Simulation summary

At the PBEsol on HSE06 geometries level, a Mo dopant on a Hf site ($\mathrm{Mo_{Hf}}$) in m-hafnium oxide (charge -2, spin 1, about C1 symmetry, nucleus: Mo with 6 O at 2.06 to 2.36 Å, part of the defect and with the most spin) (remark: transition-metal guests' couplings missed their lab check; this charge is never the stable one; the orbital term is left out, and may be large) shows an isotropic ⁹⁵Mo hyperfine coupling a of 72.8 MHz and an axial ⁹⁵Mo hyperfine coupling b (A∥ = a + 2b) of -12.5 MHz.
According to r²SCAN on HSE06 geometries, interstitial Mo in diamond cubic Si (space group Fd-3m) (charge +1, spin 1/2, about C3v symmetry, nucleus: Mo with 10 Si at 2.43 to 2.80 Å, part of the defect and with the most spin) (remark: transition-metal guests' couplings missed their lab check; sensitive to the k-mesh; rough, as it's sensitive to the k-mesh; the orbital term is left out, and may be large) has an isotropic ⁹⁵Mo hyperfine coupling a of 21.6 MHz and an axial ⁹⁵Mo hyperfine coupling b (A∥ = a + 2b) of -5.77 MHz.